tetragonal SrTiO3(001) (SrO termination), clean at the outset, carrying 0.8 adsorbed HBr per nm², 1.21 nm² cell by r²SCAN+rVV10 => avg. Bader partial charge, added Br on 2 Sr -0.82 e, mean Br-Sr bond length for added bromine bonded to 2 Sr 3.191 Å
amorphous SiO2 with 4.1 OH per nm², band of the bend of OH bonded to Si (mixed with the motion of the slab's own bonds; the 3rd highest in wavenumber of 3 such; one mode per cell) at the reacting site before the step O-H* + SiMe2(NMe2)2 → O-SiMe(NMe2)2* + CH4, 1.5 nm² cell by PBEsol (remark: not checked against measurements; one small patch, and a learned potential made the glass; less sure, as it couples to atoms that were held) => out-of-plane IR intensity per cell 14 km/mol